DFT results

m-HfO₂, Re at the Hf position, net spin 3 μB at charge -2 and 2 μB at charge -3, in a metastable form at charge -3
functional: HISS
remark: one charge is never the lowest (negative U); the spin is unsure; the host also self-traps holes; such values missed their lab check
vertical emission energy for recombination of a valence band hole with the defect in charge state -3: 5.40 eV

gas-phase reaction Si(nPr)Cl3 + H2O → Si(nPr)Cl2(OH) + HCl
functional: r2SCAN-D4//PBE0-D3(BJ)
remark: not checked against measurements; the barrier from the reactants' complex may be much higher
enthalpy of activation, ΔH‡, at T = 298 K for a single step, with separated reactants as the zero of enthalpy: 66.4 kJ/mol

gaseous ZrBr4, name: zirconium tetrabromide
functional: ωB97M-V without VV10//ωB97X-D3(BJ)
dipole moment μ: 0.00 D

the aqueous cleavage of the Si-N bond of Si(NH2)3-N(CH3)2 (a cluster model of SiCN) by HF2⁻, 3 further explicit waters, etchant at 1 mol/L, associative path
functional: ωB97M-V/SMD//B3LYP-D4
remark: this method missed its lab check; ωB97M-V's Si-N barriers are far below those from measured etch rates
gas-phase electronic contribution to the activation free energy at 25 °C: 78.6 kJ/mol
solvation part of ΔG_act (continuum model, T = 25 °C): -138.6 kJ/mol
ZPE contribution to ΔG‡ at 25 °C: 25.5 kJ/mol
thermal enthalpy component of the free energy barrier at 25 °C: -2.6 kJ/mol
activation entropy term −TΔS‡ at 25 °C: 58.0 kJ/mol

C substituting for Si at the tetragonal WSi₂(110)/Ti-terminated TiN(111) coincidence interface, one solute atom per 0.71 nm², matched at 4:9 surface cells, rotated by 0.2°, TiN strained by 1.2% and 0.4%
functional: DFT-r2SCAN
remark: not checked against measurements; an idealized interface, with no sites tried inside the TiN; the conductor would break within itself first
E_seg,FS (substitutional site in bulk WSi₂, solute on the WSi₂ fracture surface, negative if favourable): -1.82 eV

gas-phase dissociation Cu(PMe3)⁺ → Cu⁺ + PMe3
functional: ωB97M-V//ωB97X-D3(BJ)
remark: not checked against measurements
E_diss at 0 K: 3.46 eV

the gas-phase dissociative ionization e⁻ + RuH2(CO) → RuH2 + CO⁺ + 2 e⁻
functional: ωB97M-V//ωB97X-D3(BJ)
remark: not checked against measurements
thermochemical reaction threshold ΔE(0 K): 16.41 eV

beta-Ga₂O₃ (space group C2/m), pair made of Fe at the Ga position and H in an interstitial position, charge +1, at a 6-fold site of Ga, Cs symmetry
functional: RPBE at r2SCAN's lattice
bond length r(H–O) in the defect centre: 1.063 Å
H···O distance from the defect H atom to the nearest acceptor it points toward: 1.43 Å

one As atom filling a monovacancy 4.6 Å beneath the Mo(100) surface
functional: r2SCAN+rVV10 on rescaled rev-vdW-DF2 geometries
remark: the same calculation in rev-vdW-DF2 missed its lab check on pure metals
ΔE_sub (As from AsH₃(g) − 3/2 H₂(g), Mo to Mo(s)): 0.11 eV

gaseous IrBr3, name: iridium tribromide
functional: binary-encounter-Bethe (BEB) theory on Hartree-Fock orbitals with an ωB97M-V threshold
remark: not checked against measurements; Hartree-Fock's electronic state may differ from DFT's
Maxwellian electron-impact ionization rate coefficient at Te = 2 eV: 3.8e-16 m³/s
Maxwellian electron-impact ionization rate coefficient at Te = 3 eV: 3.4e-15 m³/s
Maxwellian electron-impact ionization rate coefficient at Te = 5 eV: 2.3e-14 m³/s
Maxwellian electron-impact ionization rate coefficient at Te = 10 eV: 1.2e-13 m³/s

lone iridium atom on a free-standing one-layer 1T-PtSe₂ membrane with one missing Se atom in the top face
functional: r2SCAN+rVV10
remark: not checked against measurements; may not be converged; from below, a trap on the path costs more to leave; assumes that the spin changes freely
energy barrier for penetration through the sheet from above, measured from the landing site: 3.31 eV
penetration barrier from below, relative to the landing site: 0.48 eV

reaction AlH(Cp)* → Al(Cp)* + H* on Al/Co-terminated CoAl(110)
functional: rev-vdW-DF2
remark: this method puts whole depositions too far uphill
surface reaction energy ΔE, each adsorbate in its own cell: -0.37 eV

a-Si₃N₄ with 4.3 NH₂/nm² and 4.3 NH/nm², reaction [C2H2O2]H* + RuO4 → [C2H2O2]ORuO2(OH)* at a full inhibitor layer of acetic acid (bound by AcOH + NH2* → C2H3O2* + NH3; 4.3 per nm²), 1.16 nm² cell, gas at 10 Pa
functional: transition-state theory on HSE06-D3(BJ)//r2SCAN+rVV10
remark: not checked against measurements; from a constrained structure, not a true saddle; its edge-sharing tetrahedra may be unusually reactive; one patch of a glass that a learned potential made; the slab has a lower form; with estimated vibrations
log10 of the net rate per site in s⁻¹ at 150 °C, ignoring competing reactions: -3.5
log10 of the net rate per site in s⁻¹ at 250 °C, ignoring competing reactions: -2.9
log10 of the net rate per site in s⁻¹ at 350 °C, ignoring competing reactions: -2.4

alpha-Al₂O₃, S at the O position, neutral, 1e20 defects/cm³
functional: HSE06 (partly with r2SCAN force constants) + T-matrix and Boltzmann transport
remark: the same calculation in r2SCAN missed its lab check
κL (⊥ c, 300 K): 31.5 W m-1 K-1
lattice thermal conductivity along the c axis at 300 K: 32.9 W m-1 K-1

the gas-phase ion-pair formation e⁻ + GaH2I → GaHI⁺ + H⁻ + e⁻
functional: ωB97M-V//ωB97X-D3(BJ)
remark: not checked against measurements
thermochemical reaction threshold ΔE(0 K): 9.66 eV

tetragonal Mo₂N (space group I4₁/amd), r2SCAN structure
functional: DFT-PBEsol
remark: the lattice has imaginary phonons at 295 K in one or more functionals
Fermi velocity averaged over the Fermi surface: 4.31 ×10⁵ m/s

AlH2(MeCp) adsorbed on Al/Sc-terminated Al3Sc(111)
functional: detailed balance with unit sticking on rev-vdW-DF2
remark: this method missed its lab check on binding energies; some starts fell apart, so it may be short-lived
log10 of the rate constant for desorption in s⁻¹ at 200 °C: -0.5
log10 of the rate constant for desorption in s⁻¹ at 300 °C: 2.7
log10 of the rate constant for desorption in s⁻¹ at 400 °C: 4.9

SiClF2 adsorbed on Si-terminated ZrSi2(021) (axes c < a < b)
functional: rev-vdW-DF2
total net Bader charge summed over the adsorbate atoms: -0.51 e
work function change upon adsorption at one adsorbate per 0.92 nm²: 0.21 eV
highest harmonic vibrational frequency of the adsorbate: 889 1/cm

magnesium- and titanium-codoped wurtzite AlN, with 16.7% and 16.7% of cation sites occupied, respectively, (0001) film at +1% biaxial strain, one quasi-random Al32Mg8Ti8N48 cell
functional: r2SCAN+rVV10
remark: not checked against measurements
static dielectric tensor component ε11 = ε22 at constant strain (3 ∥ c): 9.48
static dielectric constant along c at fixed strain: 12.19

gaseous SiMe2(NHSiMe3)⁺, singlet, cation of: dimethyl(trimethylsilylamido)silicon
functional: ωB97X-D3(BJ)
distance from central Si to ligand C: 1.829 Å
distance from central Si to ligand N: 1.640 Å
C-Si-C angle (at the central atom): 120 degrees
C-Si-N angle (at the central atom): 120 degrees

V_Si on the Sc/Si-terminated (001) surface of CrB-type ScSi, ideal cut
functional: DFT-PBEsol
remark: not checked against measurements
E_f^eff at 300 °C (relative to stoichiometric bulk): 0.78 eV

gas-phase ion-pair formation e⁻ + RhCp(N2) → RhCp⁻ + N2⁺ + e⁻
functional: ωB97M-V//ωB97X-D3(BJ)
remark: not checked against measurements; a ground state's spin is unsure
thermochemical reaction threshold ΔE(0 K): 16.09 eV

Si(100)-(2×1) with one Cl on each dimer atom and adsorbed BH₃, coverage 0.85 per nm², intact
functional: r2SCAN+rVV10
remark: at best metastable, as a reacted form is lower in r2SCAN+rVV10
q_ads (Bader, net): -0.08 e
vacuum level shift ΔE_vac due to adsorption: 0.04 eV

a-SiO₂ (4.1 OH/nm²), C atom (bonded to 3 H and Al; C-Al 1.96 Å; one of 2 alike) of intact adsorbed AlMe3, coverage 0.69 per nm²
functional: PBEsol ΔSCF on r2SCAN+rVV10 geometries
remark: not checked against measurements; one small patch, and a learned potential made the glass; the surface is metastable, as it has a lower form; at best metastable, as a reacted form is lower
C 1s XPS chemical shift vs. gas-phase Al(CH3)3 (its C bonded to 3 H and Al): -1.37 eV